Simulation summary

* Ta(110) (clean surface), surface Ta atom (bonded to H and 10 Ta; level with the adsorbate-free surface's top heavy atom; one of 4 alike) beside the adsorbed product of the step SiH3* → SiH2* + H* (earlier: SiH4 dissociates at its bond to H), adsorbate coverage of 0.81 per nm²: PBEsol ΔSCF on r2SCAN+rVV10 geometries (remark: its lab check passed, but had no case like this; the product may have lower forms) Ta 4f7/2 core-level binding energy (CLBE, Fermi-level reference, aligned to one measured peak) 21.90 eV, Ta 4f7/2 relative binding energy (substrate line set to zero) 0.33 eV
* bare Ge(100) slab with p(2×2) dimer buckling, Ta atom (bonded to 5 Cl, and to Ge of the surface) of intact adsorbed TaCl5, adsorbate coverage of 0.78 per nm²: r2SCAN ΔSCF on r2SCAN+rVV10 geometries (remark: its lab check passed, but had no case like this; its calibration, in a metal, may not carry over; less sure, as electrons probably drifted into a level that the hole pulls down; less sure for a transition metal in a compound) Ta 4f7/2 binding energy (referenced to the vacuum level of the adsorbate-free surface, calibrated to one measured line) 30.63 eV
* hydroxylated m-HfO2(-111) slab with 2.3 singly coordinated and 2.3 bridge-bonded OH groups per nm² of surface, Ta atom (in C8H24N4Ta; bonded to 4 N, and to 2 O of the surface) of the adsorbed product of the step O-H* + Ta(NMe2)5 → O-Ta(NMe2)4* + HNMe2, adsorbate coverage of 0.76 per nm²: r2SCAN ΔSCF on r2SCAN+rVV10 geometries (remark: its lab check passed, but had no case like this; its calibration, in a metal, may not carry over; the product may have lower forms; less sure for a transition metal in a compound) Ta 4f7/2 binding energy (referenced to the vacuum level of the adsorbate-free surface, calibrated to one measured line) 30.17 eV
* adsorbate-free cubic-phase TaN(100) with structural distortion, surface Ta atom (bonded to 5 N, and to N of the adsorbate; 0.6 Å below the adsorbate-free surface's top heavy atom; one of 3 alike) beside reacted Sn(NMe2)4 (split into C6H18N3Sn (on Ta) and C2H6N (on Ta)), adsorbate coverage of 0.65 per nm²: PBEsol ΔSCF on r2SCAN+rVV10 geometries (remark: its lab check passed, but had no case like this; the thin slab distorts; the surface is metastable, as it has a lower form; the slab is probably too thin, so it may be 0.4 eV off; its calibration, in a metal, may not carry over; other products may be lower) Ta 4f7/2 core-level binding energy (CLBE, Fermi-level reference, aligned to one measured peak) 23.82 eV
* α-cristobalite SiO2(101) surface with 4.9 single silanol groups per nm², Ta atom (in C6H20N4Ta; bonded to 4 N, and to O of the surface) of the adsorbed product of the step O-Ta(NMe2)4* + NH3 → O-Ta(NH2)(NMe2)3* + HNMe2 (earlier: Ta(NMe2)5 binds at O-H and loses NMe2 as HNMe2), adsorbate coverage of 0.61 per nm²: PBEsol ΔSCF on r2SCAN+rVV10 geometries (remark: its lab check passed, but had no case like this; its calibration, in a metal, may not carry over; the product may have lower forms; less sure for a transition metal in a compound) Ta 4f7/2 binding energy (referenced to the vacuum level of the adsorbate-free surface, calibrated to one measured line) 30.16 eV
* β-Si3N4(0001) with 6.0 NH2 and 6.0 NH per nm², Ta atom (in C8H21N3Ta; bonded to 3 N, and to N of the surface) of the adsorbed product of the step N-Ta(NtBu)(NEt2)2* + NH3 → N-Ta(NtBu)(NH2)(NEt2)* + HNEt2 (earlier: Ta(NtBu)(NEt2)3 binds at N-H and loses NEt2 as HNEt2), coverage 0.67 per nm²: HSE06 ΔSCF on r2SCAN+rVV10 geometries (remark: its lab check passed, but had no case like this; its calibration, in a metal, may not carry over; the product may have lower forms; less sure for a transition metal in a compound) Ta 4f7/2 binding energy (referenced to the vacuum level of the adsorbate-free surface, calibrated to one measured line) 28.31 eV